{"compound": "B2 IrAl", "space_group": "Pm-3m, #221", "system": "biaxial ε_∥ = -0.5%, (001) plane", "method": "optB86b-vdW", "Drude plasma energy (mean over directions) [eV]": 4.334, "Drude plasma energy (in the basal plane) [eV]": 4.259, "Drude plasma energy (along c) [eV]": 4.480, "resistivity times mean free path, ρλ (mean over directions) [10⁻¹⁶ Ω m²]": 23.45, "resistivity times mean free path, ρλ (in the basal plane) [10⁻¹⁶ Ω m²]": 25.52, "resistivity times mean free path, ρλ (along c) [10⁻¹⁶ Ω m²]": 20.18}
{"compound": "tetragonal MgZnO2", "space_group": "P-4m2, #115", "system": "biaxial ε_∥ = +2%, (100) plane", "method": "DFT-PBEsol", "bulk modulus [GPa]": 120}